HfNiSi2 [Pmn2_1, No. 31] by r²SCAN => DOS within ~0.2 eV of EF 0.254 states/eV per atom
Ag2CdSiSe2Te2 [C2, No. 5] by HSE06 => enthalpy of formation -0.4 eV per atom
In2NSb [P3m1, No. 156] by r²SCAN (remark: doubtful) => DOS within ~0.4 eV of EF 0.355 states/eV per atom
Ir4As4TeSe3 [R3, No. 146] by r²SCAN => harmonic mean of the directional hole effective masses 0.496 m0, maximum phonon frequency at Γ (simulation cell) 274.0 cm⁻¹, IrAsTe–IrAsSe mixing energy (P213 endmembers as reference) 21.50 meV atom⁻¹